Simulation summary

Fe2CoPt2Ni3 (P4mm), Rh substituting for Co (RhCo), 1/4 substitution | r2SCAN | density of states within about 0.4 eV of the Fermi energy 0.629 states/eV per atom | spin polarisation in the vicinity of the Fermi level -48.68 % | net spin magnetic moment per cell 42.75 μ_B | largest single-site spin moment (m_max) 3.237 μ_B
V2Pt3Se5Te5 (P1) | rVV10 | density of states within about 0.4 eV of the Fermi energy 0.509 states/eV per atom | spin polarisation in the vicinity of the Fermi level 37.27 % | largest single-site spin moment (m_max) 1.147 μ_B
BaSr2Ca3 (P4/mmm), neutral N in an interstitial position (N_i), 24-atom simulation cell | r2SCAN-L | density of states within about 0.4 eV of the Fermi energy 1.378 states/eV per atom
TaSiGe (P3112) | AM05 | density of states within about 0.4 eV of the Fermi energy 0.307 states/eV per atom
Ca2BiS (R-3m) | MVS | density of states within about 0.4 eV of the Fermi energy 0.275 states/eV per atom
Ag2AlTe3 (Cc), Sb substituting for Te (SbTe) (site 3 of 3), 1/18 substitution | r2SCAN (remark: doubtful: the cells may differ in a second way, such as a distortion that only some of them made, so their differences needn't come from the stated change) | density of states within about 0.4 eV of the Fermi energy 0.285 states/eV per atom
In3Al3N2As4 (P3m1) | LDA | density of states within about 0.4 eV of the Fermi energy 0.072 states/eV per atom
Li2NiIn (F-43m), Co substituting for Ni (CoNi), doped with 25% cobalt | PBEsol | density of states within about 0.4 eV of the Fermi energy 0.523 states/eV per atom | spin polarisation in the vicinity of the Fermi level -7.43 % | net spin magnetic moment per cell 0.637 μ_B | largest single-site spin moment (m_max) 0.826 μ_B